DFT results

We ran PBEsol on a C-for-P substitution in a sheet of Ge₂PBr (+2% in-plane biaxial strain, 1 in 8 substituted) and found that its work function is 5.41 eV.